{"compound": "V_As–2F complex near the Al2O3/Ga-terminated GaAs(001) interface", "system": "1.7 Å into the GaAs from interface 1, the upper cation-terminated (001) face of GaAs against Al2O3", "method": "TASK", "remark": "one site in one model; shallow levels aren't counted", "lowest-energy charge state with the Fermi level at the GaAs valence band edge [e]": 1, "q (EF at GaAs CBM) [e]": -1}
{"compound": "near-interface H_i at the GaAs(001)/pseudomorphic Al0.25Ga0.75As interface", "system": "5.7 Å into the GaAs from interface 1, bonded to 1 As + 1 Ga at charge +1, bonded to 1 Ga at charge -1", "method": "hybrid DFT (HSE06)", "remark": "one site in one model; shallow levels aren't counted; its depth differs with its charge", "lowest-energy charge state with the Fermi level at the GaAs valence band edge [e]": 1, "q (EF at GaAs CBM) [e]": -1}
{"compound": "H interstitial near where HfO2 meets the (110) face of GaAs", "system": "6.2 Å into the GaAs from interface 2, the lower (110) face of GaAs against HfO2, bonded to 1 As + 1 Ga at charge +1, bonded to 1 Ga at charge -1", "method": "hybrid DFT (HSE06)", "remark": "one site in one model; shallow levels aren't counted; its depth differs with its charge", "lowest-energy charge state with the Fermi level at the GaAs valence band edge [e]": 1, "q (EF at GaAs CBM) [e]": -1}